r2SCAN predicts that the (101̄1) Ta₂MnAl₃ surface (P6₃/mmc, #194) has a surface energy σ of 2.26 J m-2.